Crystal & Symmetry & Case & Method & Mean lattice thermal conductivity at 300 K by the Boltzmann equation in a learned potential [W/(m K)] & Lattice thermal conductivity in its best direction at 300 K by the Boltzmann equation in a learned potential [W/(m K)] & Lattice thermal conductivity in its worst direction at 300 K by the Boltzmann equation in a learned potential [W/(m K)] & Ratio of the best direction's lattice thermal conductivity to the worst's at 300 K by the Boltzmann equation in a learned potential & Mean lattice thermal conductivity with one isotope of each element at 300 K by the Boltzmann equation in a learned potential [W/(m K)] & Mean width of the phonons, as a share of their frequency, at 300 K by the Boltzmann equation in a learned potential [%] \\
\hline
Sr5Cd2Se7 & C2/m & temperature: 300 & Boltzmann equation in PET-MAD, on a structure that the potential relaxed and DFT didn't & 1.09 & 1.14 & 1.01 & 1.13 & 1.09 & 5.4 \\
BaInGaP$_2$ & P$\bar{6}$m2 & temperature: 300 & Boltzmann equation in PET-MAD, on a structure that the potential relaxed and DFT didn't & 6.24 & 7.33 & 4.08 & 1.79 & 6.32 & 1.2 \\
CsAgO$_2$ & Cmcm & temperature: 300 & Boltzmann equation in PET-MAD, on a structure that the potential relaxed and DFT didn't & 3.40 & 8.04 & 0.82 & 9.79 & 3.43 & 3.5 \\
LuY$_3$O$_6$ & Ia$\bar{3}$ & temperature: 300 & Boltzmann equation in PET-MAD, on a structure that the potential relaxed and DFT didn't & 9.60 & 9.60 & 9.60 & 1.00 & 9.60 & 1.5 \\